{"compound": "LaFe2Zn2C", "space_group": "P4/mmm", "method": "HSE12", "net magnetization [μB/atom]": 0.99}
{"compound": "hexagonal VTe₂", "space_group": "P6₃mc", "system": "at 1 GPa", "method": "r²SCAN+rVV10", "remark": "doubtful", "net magnetization [μB/atom]": 0.43}
{"compound": "rhombohedral BiSr₂I", "space_group": "R3̄m", "method": "PET-OMat-S (machine-learned potential)", "lowest zone-center optical phonon frequency (negative if imaginary) [cm^-1]": 37.49}
{"compound": "monoclinic Nb₅Ti₂", "space_group": "C2/m", "method": "HSE06 hybrid DFT", "calculated band-gap energy [eV]": 0.00}
{"compound": "orthorhombic CdCu₂SiTe₄", "space_group": "Aem2", "method": "r2SCAN meta-GGA", "atomic volume [Å^3/atom]": 28.3}
{"compound": "orthorhombic NaBF₄", "system": "+1.2% uniaxial strain along [001]", "method": "DFT-LDA", "strain energy [meV atom⁻¹]": 0.419, "applied uniaxial stress (σ > 0 for tension) [GPa]": 0.990}
{"compound": "hexagonal CdTi₄Sb", "space_group": "P6̄m2", "method": "DFT (PBEsol)", "D(E) averaged from about 0.2 eV below to about 0.2 eV above EF [states/eV per atom]": 0.997}
{"compound": "KHgF3", "space_group": "Pm-3m", "method": "PBEsol+D3", "heat of formation [eV atom⁻¹]": -2.29}
{"compound": "orthorhombic Ga₆Os₆Mn", "space_group": "Immm", "method": "TM", "D(E) averaged from about 0.4 eV below to about 0.4 eV above EF [states/eV per atom]": 0.922, "spin polarization P close to the Fermi level [%]": 4.46, "largest on-site spin moment [Bohr magnetons]": 4.125}
{"compound": "tetragonal Al₃NiCo₄", "space_group": "P4mm", "method": "AM05", "net magnetization [μB/atom]": 0.60}
{"compound": "rhombohedral GaTlF₆", "space_group": "R3̄", "system": "+3% biaxial strain in the (0001) plane, other dimensions held", "method": "DFT (PBEsol)", "strain energy [meV atom⁻¹]": 2.623, "avg. in-plane stress (+ = tension) [GPa]": 1.134}
{"compound": "B3 BeSe", "method": "DFT (PBEsol)", "theoretical density [g cm⁻³]": 4.316, "mean nearest-neighbour (NN) spacing [Å]": 2.223, "length of lattice vector a [Å]": 5.135, "mean distance between the beryllium site and the 4 closest atoms [Å]": 2.223, "observed": "density 4.315 g/cm³ (sphalerite), a = 5.13 Å (sphalerite)"}
{"compound": "SrFeCr2O8", "space_group": "P-3m1", "system": "-2% uniaxial strain along [11-20]", "method": "r2SCAN meta-GGA", "net magnetization [μB/atom]": 0.33}
{"compound": "monoclinic GaAl₃BP₅", "space_group": "Cm", "method": "DFT (PBEsol)", "atomic volume [Å^3/atom]": 18.4}
{"compound": "FeSi-type RuGe", "system": "-0.75% uniaxial strain along [001]", "method": "DFT (PBEsol)", "atomic volume [Å^3/atom]": 14.1}
{"compound": "rhombohedral Cr₄SrSe₈", "space_group": "R3̄m", "system": "spins alternating (10-10) planes", "method": "DFT (PBEsol)", "net magnetization [μB/atom]": 0.00}
{"compound": "monoclinic AlGaAs₂", "space_group": "C2/m", "method": "r2SCAN meta-GGA", "G_VRH [GPa]": 43.23, "E_VRH [GPa]": 107.0, "Poisson's ratio (Voigt–Reuss–Hill average)": 0.238, "Vickers hardness HV from an empirical formula [GPa]": 6.528, "isotropic aggregate VP [km s⁻¹]": 5.360}
{"compound": "Ta4MoSe10", "space_group": "Cm", "method": "r2SCAN meta-GGA", "D(E) averaged from about 0.4 eV below to about 0.4 eV above EF [states/eV per atom]": 0.410}
{"compound": "tetragonal Ga₃Pd₄La₂Si", "space_group": "P4̄m2", "method": "DFT (PBEsol)", "remark": "doubtful", "D(E) averaged from about 0.2 eV below to about 0.2 eV above EF [states/eV per atom]": 0.580}
{"compound": "quaternary Heusler CoFeCrGe", "system": "-0.8% biaxial strain in the (001) plane", "method": "DFT-LDA", "D(E) averaged from about 0.2 eV below to about 0.2 eV above EF [states/eV per atom]": 0.783, "average Fermi velocity [10⁵ m/s]": 1.343, "spin polarization P close to the Fermi level [%]": 96.44, "largest on-site spin moment [Bohr magnetons]": 1.576, "MAE (positive for easy axis) [meV atom⁻¹]": 0.015, "Ku [MJ/m³]": 0.218}
{"compound": "monoclinic SbSe₂", "space_group": "C2/m", "system": "started as C2", "method": "r²SCAN+rVV10", "calculated minimum vertical band gap [eV]": 0.975}
{"compound": "C30H36Br2N2O4", "space_group": "P-1", "system": "at 1 GPa", "method": "HISS", "calculated band-gap energy [eV]": 2.46}
{"compound": "tetragonal Ga₂CuIr₄Mn", "space_group": "P4/mmm", "method": "DFT-LDA", "remark": "not the ground state", "net magnetization [μB/atom]": 0.40}
{"compound": "Sc2S2Te", "space_group": "Immm", "system": "+3% biaxial strain in the (001) plane, other dimensions held", "method": "GW (G0W0@r²SCAN)", "calculated minimum vertical band gap [eV]": 2.639}
{"compound": "tetragonal XeF₂", "space_group": "I4/mmm", "system": "at 8 GPa", "method": "HSE06+D3", "volume change [%]": -27.69}
{"compound": "monoclinic SnY₄Te₄", "space_group": "C2/m", "method": "AM05", "D(E) averaged from about 0.2 eV below to about 0.2 eV above EF [states/eV per atom]": 0.125}
{"compound": "rhombohedral Ni₂Pd₃CoFe₂", "space_group": "R3m", "system": "at 3 GPa", "method": "MACE-MPA-0 (machine-learned potential)", "atomic volume [Å^3/atom]": 13.0}
{"compound": "In3SiCP2N", "space_group": "Pm", "method": "MACE-MPA-0 (machine-learned potential)", "G_VRH [GPa]": 30.98, "E_VRH [GPa]": 82.87, "Poisson's ratio (Voigt–Reuss–Hill average)": 0.338, "Vickers hardness HV from an empirical formula [GPa]": 4.678, "isotropic aggregate VP [km s⁻¹]": 4.903, "aggregate shear-wave velocity VS [km s⁻¹]": 2.428}
{"compound": "trigonal Sn₄Mg₂CN", "space_group": "P3̄m1", "method": "PET-OMAD-S (machine-learned potential)", "remark": "without LO-TO splitting", "highest-frequency Γ mode without LO–TO splitting [cm^-1]": 274}
{"compound": "NbWCr2", "space_group": "Fm-3m", "method": "MACE-MPA-0 (machine-learned potential)", "heat of formation [eV atom⁻¹]": 0.03}
{"compound": "trigonal MnScCsCl₆", "space_group": "P312", "system": "on the lattice of CsScMnBr6", "method": "MS1", "largest on-site spin moment [Bohr magnetons]": 4.594}
{"compound": "tetragonal Cu₂Ni₉Fe", "space_group": "P4/mmm", "method": "r²SCAN+rVV10", "net magnetization [μB/atom]": 0.72}